First-principles data

| formula | symmetry | case | theory | remark | result |
|---|---|---|---|---|---|
| rhombohedral CdHgSeTe | R3m | biaxially strained by +1% in the (0001) plane | SevenNet-l3i5+D3(BJ) (machine-learned potential) | - | volume per atom 32 Å³/atom |
| CaLaSe2 | P4/mmm | - | SCAN+rVV10 | - | volume per atom 27 Å³/atom |
| Hf4ON | Cmmm | - | mBEEF | doubtful: it includes the strain energy of another functional's geometry | formation enthalpy -1.5 eV per atom |
| tetragonal magnesium copper aluminum selenide Mg2CuAlSe4 | I-42m | biaxially strained by +1.5% in the (100) plane | HSE06 hybrid DFT | without LO-TO splitting | highest phonon wavenumber at q = 0 (without LO–TO splitting) 352 cm^-1 |
| rhombohedral Sb3GaS3Se3 | R3 | - | SevenNet-l3i5 (machine-learned potential) | doubtful: it relaxed to a cell whose proportions differ from the given one's by over 8% | bulk modulus B 18 GPa |
| Ti4W3Al | Pmmm | - | r2SCAN+SOC | - | volume per atom 16 Å³/atom |
| tetragonal ZnCdGeSe4 | I-4 | - | GGA-PBEsol | - | calculated smallest direct gap 1.402 eV |
| tetragonal Co-Pt-Pd compound Co2PtPd | P4/mmm | - | HSE06 hybrid DFT | doubtful: the cell isn't fully relaxed | calculated band gap 0.0 eV |